layered hexagonal (held flat) ZnO with uncompensated vacancies on 4.17% of the O sites, stress-free, Zn48O46 cell by r²SCAN+rVV10 -> effective coordination of Zn atoms 4.2, average first-shell bond length of Zn 2.022 Å, effective coordination of O atoms 4.4, average first-shell bond length of O 2.020 Å
monoclinic HfO2 (space group P21/c), interstitial B, net spin 1 μB at charge -2 and 0 μB at charge -3, in a metastable form at charge -3 by HISS (remark: one charge is never the lowest (negative U); such barriers missed their lab check, and real ones can be far lower) -> classical electron trapping barrier from configuration-coordinate potential energy curves, defect charge -2 before capture 0.00 eV, Marcus barrier for electron capture in charge state -2 0.00 eV
non-crystalline InGaZnO4 formed by cooling at 270 kelvin per picosecond, O atom (bonded to 1 Ga and 2 Zn; to 1 Ga and 3 Zn without the defect; 2.93 Å from the defect) at an O vacancy (charge +2; the missing O was bonded to 1 In and 2 Zn; nearest metals Zn at 2.6 Å, Zn at 2.7 Å, In at 3.1 Å, Zn at 3.5 Å and Ga at 3.6 Å) by HSE06 on r²SCAN geometries (remark: such values missed their lab check; a learned potential made the glass; includes a lasting rearrangement of the glass) -> C_Q (e²qQ/h) of ¹⁷O 4.93 MHz
clean (110) surface of tungsten, reaction Hf(NMe2)4 → Hf(NMe2)3* + NMe2* (Hf(NMe2)4 = tetrakis(dimethylamido)hafnium) at a full inhibitor layer of 1,3-dimethylimidazol-2-ylidene (bound by IMe → C5H7N2* + ½ H2; 3.4 per nm²), 1.48 nm² cell by r²SCAN+rVV10 -> d(Hf–N) of the reacting pair at the TS 2.73 Å, d(N–W) of the reacting pair at the TS 2.32 Å
extra H atom at an interstitial site near the amorphous HfO2/amorphous InGa3Zn2O8 interface, 6.0 Å into the amorphous HfO2 from interface 2, bonded to 1 O at charge +1, bonded to 2 Hf at charge -1 by hybrid DFT (HSE06) (remark: one site in one model; one charge is only metastable; not converged with the cell's size; this method missed its lab check; includes rebonding) -> ΔQ = (Σ mi ΔR_i²)^½ between charge states +1 and -1 22.7 amu^½ Å
clean (111) surface of copper, reaction [C2H3O2]* + Ta(NMe2)5 → NMe2* + [C2H3O2]Ta(NMe2)4* (Ta(NMe2)5 = pentakis(dimethylamido)tantalum) at a full inhibitor layer of acetic acid (bound by AcOH → C2H3O2* + ½ H2; 6.7 per nm²), less one molecule per cell,, 1.48 nm² cell by optB88-vdW//r²SCAN+rVV10 (remark: not checked against measurements; a product has no bond to the surface, and might desorb; a surface atom is drawn up, over an unknown barrier) -> E(adsorbed products) − E(separated reactants) -1.05 eV
Fe(C4H6)(CO) + CO dissociation channel of the isolated Fe(C4H6)(CO)2 molecule, ligand: butadiene by PBE0-D3(BJ)//ωB97X-D3(BJ) (remark: not checked against measurements; a ground state's spin is unsure) -> D_0 1.21 eV
gas-phase DEA channel In(NH2)3 + e⁻ → In(NH2)2 + NH2⁻ by B2GP-PLYP-D3(BJ)//ωB97X-D3(BJ) (remark: not checked against measurements) -> thermochemical threshold Eth(0 K) 2.36 eV
gaseous triethylarsine (AsEt3), C atom (bonded to 2 H, C and As; one of 3 alike), isolated molecule by HSE06 ΔSCF on r²SCAN+rVV10 geometries (remark: its lab check passed, but lacked some of these elements) -> C 1s BE (vs. E_vac, one-point calibration to experiment) 289.98 eV, shift in C 1s core ionisation energy relative to carbon attached to 4 H in CH4 gas -0.87 eV
o-Hf0.5Zr0.5O2(100) on a-SiO2, O atom (bonded to 2 Zr at 2.01 to 2.20 Å and 1 Hf at 2.11 Å; 3.0 Å from the defect's centre; 1.8 Å into the orthorhombic Hf0.5Zr0.5O2 from the interface) at an O vacancy (charge -1; spin moment 1 μB; 0.3 Å into the orthorhombic Hf0.5Zr0.5O2 from the interface) in a stack by PBEsol ΔSCF on HSE06 geometries (remark: atoms' shifts narrowly missed their lab check; one small model of the interface; the alloy is an ordered stand-in) -> initial-state component of the O 1s CLS vs. the same atom in the defect-free cell -0.13 eV, O 1s chemical shift due to final-state effects, relative to the same atom in the defect-free system -0.06 eV
amorphous Al2O3 with 7.2 OH/nm², reaction O-H* + MoO2Cl2 → O-MoO2Cl* + HCl at a full inhibitor layer of pyridine (bound by pyridine → pyridine*; 0.9 per nm²), 1.11 nm² cell by r²SCAN+rVV10 (remark: one patch of a glass that a learned potential made; the slab has a lower form) -> qB(reacting O, TS) from Bader charge analysis -1.29 e, qB(reacting H, TS) from Bader charge analysis 0.52 e, qB(reacting Mo, TS) from Bader charge analysis 2.58 e, qB(reacting Cl, TS) from Bader charge analysis -0.61 e
lutetium and tantalum co-doped o-HfO2 (Pbcn), dopant contents 6.25% Lu and 6.25% Ta of cation sites, stress-free, one quasi-random Hf28Lu2Ta2O64 cell by HSE06 on r²SCAN+rVV10 geometries (remark: not checked against measurements) -> ΔE vs. Pca2_1 -9.8 meV per formula unit